Compound	Space group	Case	Theory	Remark	Result
Cu4Pt3(100) surface	I4/mmm, no. 139	6.8 Å thick	BEEF-vdW	-	density of states within about 0.2 eV of the Fermi level 0.615 states/eV per atom
ZrSc3O	Cm, no. 8	-	DFT (PBEsol)	-	elastic Debye temperature 418.5 K
Pt5Nb4Ge5	P1, no. 1	neutral Va(Nb), supercell of 28 atoms	hybrid DFT (HSE06)	-	calculated widest gap near the Fermi level 0.391 eV; calculated gap between filled and empty levels 0.000 eV
TaSrBa2O6	C2/m, no. 12	-	hybrid DFT (HSE06)	-	calculated band gap 0.00 eV
Mo2TaS6	Cm, no. 8	sheet, 2 ML	rVV10	-	density of states within about 0.2 eV of the Fermi level 0.337 states/eV per atom
RuSrSi2	-	(010) film, ca. 8 Å thick, in the ordered crystal's own setting, outermost Ru sites occupied by Os	DFT (r2SCAN)	-	work function 3.62 eV
CaSb2F12	C2	-	rVV10	-	bulk modulus 17 GPa
Ru12Nb3Ta	Im-3m, no. 229	-	DFT (PBEsol)	-	density of states within about 0.4 eV of the Fermi level 1.095 states/eV per atom; shear modulus (Hill average) 145.5 GPa; Young's modulus (Hill average) 375.4 GPa; highest zone-centre vibration of the computed cell 211.6 cm⁻¹; energy of mixing from NbRu3 and TaRu3 in the Pm-3m structure -0.422 meV/atom; Poisson's ratio (Hill average) 0.290
PtSbSe(010) surface	Pmn2_1, no. 31	20.7 Å thick	hybrid DFT (HSE06)	doubtful: it includes the strain energy of another functional's geometry	surface energy 1.26 J/m²
TiV2C2	R-3m	(11-20) surface, 5.9 Å film	DFT (r2SCAN)	-	density of states within about 0.2 eV of the Fermi level 0.553 states/eV per atom
KLiPdCl6	P312	Br substituting for Cl, 1 in 36	r2SCAN+rVV10	-	substitution energy 0.24 eV
NiMo2W3(010) surface	Amm2, no. 38	9.7 Å thick	DFT (r2SCAN)	-	mean distance to the nearest neighbour 2.536 Å; distance between the film's outermost nuclei 7.949 Å; shortest distance between two atoms 2.406 Å
ZrGe	Cmcm	neutral Ge interstitial, 24-atom cell	HISS	-	density of states within about 0.4 eV of the Fermi level 0.299 states/eV per atom
PtOF2	-	Se(F) (2-fold site) in a sheet, site fraction 1/16	hybrid DFT (HSE06)	-	lattice constant a 4.937 Å; lattice constant b 5.002 Å; height between the outermost atoms 5.770 Å; mean distance from the doped site to its 2 nearest neighbours 2.370 Å; change in area per atom 1.576 %
SnW3S4Se4	Pm, no. 6	-	DFT (LDA)	-	density of states within about 0.4 eV of the Fermi level 0.231 states/eV per atom
Ta2O5	Pmmn	As substituting for O (site 1 of 3), 5% As	DFT (PBEsol)	-	net spin moment of the cell 1 μB; largest spin moment on one atom 0.416 μB
MnN	I4/mmm, no. 139	As(Mn), site fraction 1/16	DFT (r2SCAN)	-	density of states within about 0.4 eV of the Fermi level 0.298 states/eV per atom; spin polarisation near the Fermi level 8.15 %; net spin moment of the cell 2.516 μB; largest spin moment on one atom 3.875 μB
Sr3ScRhO6	R-3c	Na substituting for Sr, 1 in 12	DFT (r2SCAN)	-	net spin moment of the cell 1 μB; largest spin moment on one atom 0.144 μB
IrRb2O2F4(110) surface	C2/m, no. 12	15.5 Å thick	SevenNet-0 (machine-learned potential)	-	surface energy 0.23 J/m²
Co2DySi2	I4/mmm, no. 139	neutral Si(Co), supercell of 25 atoms	DFT (PBEsol)	-	mean outward shift of the defect site's first shell of neighbours 0.121 Å; largest shift of a host atom 0.123 Å
Pt3HfS8	C2/m, no. 12	-	HSE06+D3	-	lattice constant a 11.51 Å; lattice constant b 7.012 Å; lattice constant c 8.354 Å; density 6.929 g/cm³; mean distance to the nearest neighbour 2.392 Å; β of the conventional cell 133.5 °
Ni3Ir8(100) surface	C2/m, no. 12	8.1 Å thick	DFT (PBEsol)	-	surface energy 3.36 J/m²
Fe4Co3	I4/mmm	-	EAM (force field)	-	elastic constant C44 127.5 GPa; Poisson's ratio (Hill average) 0.331; longitudinal speed of sound in a polycrystal 5.789 km/s; transverse speed of sound in a polycrystal 2.907 km/s; elastic Debye temperature 431.1 K
Mg2SiO4	P-3m1, no. 164	Au(Si), site fraction 1/6	DFT (r2SCAN)	-	lattice constant a 6.005 Å; lattice constant c 4.864 Å; mean distance from the doped site to its 4 nearest neighbours 2.017 Å; change in volume per atom 3.066 %